First-principles data

HSE06 on r2SCAN geometries predicts that an O atom (bonded to 3 In; 2.58 Å from the defect) at an O vacancy holding one H (charge -1; as H on metal; the missing O was bonded to 1 In, 1 Ga and 1 Zn; nearest metals Ga at 1.4 Å, In at 1.7 Å, Zn at 2.2 Å, Zn at 3.3 Å and In at 3.5 Å) in non-crystalline InGaZnO4 (remark: such values missed their lab check; a learned potential made the glass; metals trap two of the electrons, and in HSE06 such forms are almost never as stable as charge +1) has a quadrupole coupling C_Q of ¹⁷O of 5.63 MHz.